r²SCAN+rVV10 gives the reaction Si-C + H2 → Si-H + H-C of one molecule with one Si-C bond in SiCO glass without hydrogen (carbon content 9 at.%, represented by Si42C10O64) (reaction at Si having 2 Si–O and 2 Si–C bonds, cleaving a representative 1.89 Å bond to C that is 4-fold coordinated by Si at 84°, 103° and 112° to the cleaved bond) (remark: the glass is a bond-switching model) a ZPE correction to the energy of the unreacted molecule next to the bond (relative to the free gas and bare glass) of 0.12 eV and a ΔE_ZPE for the reaction (starting from the free gas and the empty glass) of 0.28 eV.

rev-vdW-DF2 gives Mo(NMe2)4 adsorbed on bare θ-TaN(0001), ending in Ta (coverage 1.12 × 10¹⁴ cm⁻², molecular state) (remark: partly dissociated, with a bond stretched by over 18%; the surface is metastable, as it has a lower form; at best metastable, as a reacted form is lower in r2SCAN+rVV10) a shortest adsorbate–surface Mo–Ta distance of 2.55 angstrom.

LC-ωPBE-D3(BJ)/SMD//B3LYP-D4 predicts that the aqueous cleavage of the Si-Si bond of SiH2(OH)-Si(OH)3 (a cluster model of silicon) by HF2⁻ (3 further explicit waters, etchant at 1 mol/L, an alternative to the lowest path found, associative path) (remark: this method missed its lab check) has a maximum Gibbs energy rise from the reactants or any minimum to a later transition state at 25 °C of 101.5 kJ/mol.

HSE06//r²SCAN+rVV10 predicts that the reaction H2O(g) → O(surface) + H2(g) on Si0.5Ge0.5(100)-(2×1), with one Cl on each dimer atom, after adsorbing 1.6 O per nm² (1.23 nm² cell) (remark: r2SCAN+rVV10 missed its lab check on metals; a rebuilt layer, which a real surface needn't reach; one random arrangement of the alloy) has a mean reaction energy between zero coverage and this coverage of -0.88 eV.

r2SCAN predicts that Ga2O3 in C2/m (β-Ga2O3 structure, b < c < a, β = 104°, uniaxial compression along [100], all other stress components relaxed) has a smallest gallium–oxygen separation at maximum stress between atoms that were neighbours at zero strain of 1.84 angstrom and a longest Ga-O distance at maximum stress among pairs that are neighbours in the undeformed lattice of 2.05 angstrom.

ωB97M-V//ωB97X-D3(BJ) predicts that dissociative electron capture by gaseous CCl2I to give CClI + Cl⁻ (remark: not checked against measurements) has a 0 K thermochemical limit for the reaction of -0.55 eV.

HSE06 ΔSCF on r²SCAN geometries gives an In atom (with a share of the trapped electrons; neighbours O at 2.15, 2.23, 2.31, 2.48, 2.56 and 2.58 Å; nearest metal In at 2.87 Å; 3.04 Å from the defect) at interstitial H (charge -1; as a hydroxyl; nearest metals In at 2.7 Å, In at 2.7 Å, Ga at 2.9 Å, In at 3.0 Å and In at 3.0 Å) in amorphous In-Ga oxide (In:Ga = 1:1) (remark: not checked against measurements; a learned potential made the glass; metals trap two of the electrons, and in HSE06 such forms are almost never as stable as charge +1; without the cell's charged background, about 0.2 eV higher per unit of positive charge) an In 3d BE shift vs. mean In BE of the defect-free film of -0.44 eV.

HSE06 ΔSCF on r²SCAN+rVV10 geometries gives a Cl atom (in Cl5Si2; bonded to Si; one of 3 alike) of the adsorbed product of the step O-H* + Si2Cl6 → O-Si(SiCl3)Cl2* + HCl (SiCl3 = trichlorosilyl) on hydroxylated m-HfO2(-111) with terminal and bridging OH coverages of 2.3 and 2.3 nm⁻² (adsorbed at a surface density of 0.76 × 10¹⁴ per cm²) (remark: not checked against measurements; the product may have lower forms) a Cl 2p3/2 binding energy shift relative to Cl bonded to Si in gas-phase Si2Cl6 of -2.13 eV.

ωB97M-V//PBE0-D3(BJ) gives the gas-phase reaction [V(NCO)4]2 → 2 V(NCO)4 (remark: not checked against measurements; a ground state's spin is unsure) a 298 K dissociation enthalpy of 66.1 kJ/mol, a ΔG (298 K, 1 bar) of -9 kJ/mol, a ΔG (500 K, 1 bar) of -60 kJ/mol and a ΔG (700 K, 1 bar) of -111 kJ/mol.

r²SCAN+rVV10 gives H2 adsorbed on AlN(0001), with NH2 on three in four of the top Al atoms and NH3 on the rest, carrying the product of Ru(tmm)(CO)3 → Ru(tmm)(CO)2* + CO (1.00 nm² cell) (remark: not checked against measurements; the polar slab has an unscreened field; the precursor's own reaction is doubtful) a ΔE_ads for the molecularly adsorbed state (negative = stable) of -0.08 eV.

RPBE//r²SCAN+rVV10 gives the reaction Hf(NMe2)4 → Hf(NMe2)3* + NMe2* (dissociative adsorption) on pristine Al(111) surface (periodic surface cell, 1.10 nm²) (remark: not checked against measurements) a ΔE_ads before reaction (negative if bound) of 0.57 eV, a reaction energy relative to the separated reactants of 1.10 eV and a reaction energy at the most stable site found, from separated reactants to product of 0.76 eV.

optB88-vdW//r²SCAN+rVV10 predicts that tricarbonyl(2,3-dimethylbutadiene)ruthenium adsorbed on a full inhibitor layer of bis(dimethylamino)dimethylsilane (bound by SiMe2(NMe2)2 → SiC6H17N2* + ½ H2; 1.9 per nm²), less one molecule per cell, on pristine Ru(0001) (simulation cell cross-section 1.57 nm²) (remark: not checked against measurements) has a ΔE_ads for the molecularly adsorbed state (negative = stable) of -3.07 eV.